Calculated properties

According to DFT (PBEsol), the band of the skeletal bend at N bonded to two C and Si (mixed with the skeletal bend at SiH2 bonded to N and O; N-Si stretch of SiH2 bonded to N and O; the 2nd highest in wavenumber of 3 such; one mode per cell) at the reacting site before the step O-SiH2(NEt2)* + H2O → O-SiH2(OH)* + HNEt2 (earlier: SiH2(NEt2)2 binds at O-H and loses NEt2 as HNEt2) on a-InGaZnO4 terminated by OH at an areal density of 6.9 nm⁻² (lateral cell size 1.2 nm²) (remark: not checked against measurements; one small patch, and a learned potential made the glass) has an integrated IR absorption intensity per cell, polarised along the surface normal of 0.1 km/mol.

According to DFT (PBEsol), the band of the Si-H stretch of SiH bonded to three Si (one mode per cell) at the reacting site after the step O-H* + HfCl4 → O-HfCl3* + HCl on Si(100)-2×1 saturated with one OH and one H per dimer (OH groups aligned on one side of the row) (lateral cell size 1.2 nm²) (remark: not checked against measurements; the product may have lower forms) has an integrated IR absorption intensity per cell, polarised along the surface normal of 3.7 km/mol.

At the r2SCAN+rVV10 level, the band of the bend of OH bonded to Al and Hf (the higher in wavenumber of 2 such; one mode per cell) at the reacting site after the step O-H* + HfCl4 → O-HfCl3* + HCl on (1-102)-oriented α-Al2O3 with a hydroxylated surface (4.1 terminal and 4.1 bridging OH sites/nm²) (lateral cell size 1.2 nm²) (remark: not checked against measurements; the product may have lower forms) shows an integrated IR absorption intensity per cell, polarised along the surface normal of 34 km/mol.

According to rev-vdW-DF2, the band of the Si-O stretch of OH bonded to Si (mixed with the motion of the slab's own bonds; one mode per cell) at the reacting site before the step O-HfBr3* + H2S → O-HfBr2(SH)* + HBr (earlier: HfBr4 binds at O-H and loses Br as HBr) on α-cristobalite SiO2(101) surface with 4.9 single silanol groups per nm² (lateral cell size 1.6 nm²) (remark: not checked against measurements) has an integrated IR absorption intensity per cell, polarised along the surface normal of 5.1 km/mol.

At the rev-vdW-DF2 level, the band of the C-H stretch of CH3 bonded to N (the lower in wavenumber of 2 such; one mode per cell) at the reacting site after the step SiMe3(NMe2) → SiMe3* + NMe2* on pristine Ge(100) in the p(2×2) asymmetric-dimer structure (lateral cell size 1.3 nm²) (remark: not checked against measurements; the product may have lower forms) shows an integrated IR absorption intensity per cell, polarised along the surface normal of 0.0 km/mol.

At the DFT (PBEsol) level, the band of the symmetric N-H stretch of weakly hydrogen-bonded NH2 bonded to Hf and Si (the lower in wavenumber of 2 such; one mode per cell) at the reacting site after the step N-HfCl2(NH2)* + NH3 → N-HfCl(NH2)2* + HCl (earlier: HfCl4 binds at N-H and loses Cl as HCl, then NH3 replaces the grafted group's Cl with NH2, releasing HCl) on NH2/NH-terminated β-Si3N4(0001) (6.0 NH2 nm⁻², 6.0 NH nm⁻²) (lateral cell size 1.5 nm²) (remark: not checked against measurements; the product may have lower forms; rough, from few k-points) shows an infrared intensity per cell, sum of the two in-plane polarizations of 24 km/mol.

At the DFT (PBEsol) level, the band of the skeletal bend at Mo bonded to Cl and three O (mixed with the skeletal bend at In bonded to six O; one mode per cell) at the reacting site after the step MoO2Cl2 → MoO2Cl* + Cl* on clean bixbyite In2O3(111) (lateral cell size 1.8 nm²) (remark: not checked against measurements; other bonds also changed, which the equation doesn't show; the product may have lower forms; rough, from few k-points) shows an infrared intensity per cell, sum of the two in-plane polarizations of 7.4 km/mol.

According to r2SCAN+rVV10, the band of the rock of CH3 bonded to C (the 2nd highest in wavenumber of 3 such; one mode per cell) at the reacting site after the step AlMe2(OiPr) → AlMe(OiPr)* + Me* on bare Mo(110) (1.1 nm² cell) (remark: not checked against measurements; the product may have lower forms) has an integrated IR absorption intensity per cell, polarised along the surface normal of 1.6 km/mol.

At the r2SCAN+rVV10 level, the band of the antisymmetric Ti-Cl stretch of Cl bonded to Rh and Ti (one mode per cell) at the reacting site after the step TiCl3* → TiCl2* + Cl* (earlier: TiCl4 dissociates at its bond to Cl) on Rh(111) with no preadsorbed species (lateral cell size 1.0 nm²) (remark: not checked against measurements; the product may have lower forms) shows an integrated IR absorption intensity per cell, polarised along the surface normal of 0.0 km/mol.

According to r2SCAN+rVV10, the band of the Mo-N stretch of NH bonded to two Hf and Mo (mixed with the skeletal bend at Hf bonded to N and five O; one mode per cell) at the reacting site after the step N-H* + MoO2Cl2 → N-MoO2Cl* + HCl on aminated m-HfO2(001) (bridging NH2: 3.8 nm⁻², bridging OH: 3.8 nm⁻²) (lateral cell size 1.1 nm²) (remark: not checked against measurements; the product may have lower forms) has an integrated IR absorption intensity per cell, polarised along the surface normal of 38 km/mol.

At the r2SCAN+rVV10 level, the band of the antisymmetric Si-C stretch of CH3 bonded to Si (mixed with the rock of CH3 bonded to Si; 2 modes per cell) at the reacting site after the step O-H* + SiMe3(NMe2) → O-SiMe3* + HNMe2 on (10-10) surface of AlN with one OH group bonded to each outermost aluminum and one hydrogen atom to each outermost nitrogen (lateral cell size 0.9 nm²) (remark: not checked against measurements; the product may have lower forms) shows an integrated IR absorption intensity per cell, polarised along the surface normal of 0.0 km/mol.

At the DFT (PBEsol) level, the band of the bend of OH bonded to Hf and two La (the highest in wavenumber of 3 such; one mode per cell) at the reacting site before the step O-H* + O-HfCl3* → (O)2HfCl2* + HCl (earlier: HfCl4 binds at O-H and loses Cl as HCl) on hydroxylated (0001) face of La2O3 in the hexagonal phase with an areal density of 10.0 OH per nm² (lateral cell size 1.2 nm²) (remark: not checked against measurements; one of several forms of this termination) shows an integrated IR absorption intensity per cell, polarised along the surface normal of 31 km/mol.

According to r2SCAN+rVV10, the band of the N-H stretch of weakly hydrogen-bonded NH bonded to three Ga (one mode per cell) at the reacting site before the step N-H* + HfCl4 → N-HfCl3* + HCl on (10-10) surface of GaN with one NH2 group bonded to each outermost gallium and one hydrogen atom to each outermost nitrogen (lateral cell size 1.0 nm²) (remark: not checked against measurements) has an integrated IR absorption intensity per cell, polarised along the surface normal of 9.4 km/mol.

According to rev-vdW-DF2, the band of the rock of CH3 bonded to C (mixed with the twist of CH2 bonded to C and Ir; twist of CH2 bonded to C and Zn; the highest in wavenumber of 3 such; 2 modes per cell) at the reacting site before the step ZnEt* → Zn* + Et* (earlier: ZnEt2 dissociates at its bond to Et) on Ir(111) with no preadsorbed species (lateral cell size 1.0 nm²) (remark: not checked against measurements) has an integrated IR absorption intensity per cell, polarised along the surface normal of 0.0 km/mol.

According to DFT (PBEsol), the band of the antisymmetric Ru-N stretch of NH2 bonded to two Ru (one mode per cell) at the reacting site before the step NH2* → NH* + H* (earlier: NH2 is adsorbed alone) on Ru(0001) with no preadsorbed species (lateral cell size 1.0 nm²) (remark: not checked against measurements) has an integrated IR absorption intensity per cell, polarised along the surface normal of 0.0 km/mol.

At the r2SCAN+rVV10 level, the band of the antisymmetric deformation of CH3 bonded to Si and W (mixed with the umbrella of CH3 bonded to N; the higher in wavenumber of 2 such; 2 modes per cell) at the reacting site after the step SiMe3(NMe2) → SiMe3* + NMe2* on W(110) with no preadsorbed species (lateral cell size 1.1 nm²) (remark: not checked against measurements; the product may have lower forms) shows an integrated IR absorption intensity per cell, polarised along the surface normal of 0.3 km/mol.